Calculated properties

mBJ run on Sn2Fe2NbTaLi2 in Pmn21, 2/2 SL (remark: doubtful) finished: m_h* (harmonic average over directions) = 0.906 m_0
PBEsol+D3 run on sodium metagermanate in Cmc21 finished: m_h* (harmonic average over directions) = 3.354 m_0
PBEsol+D3(BJ) run on BaHOBr in P63mc (remark: doubtful) finished: m_h* (harmonic average over directions) = 1.863 m_0
HLE17 run on Sn2CaSe3 in P-3m1 finished: m_h* (harmonic average over directions) = 0.248 m_0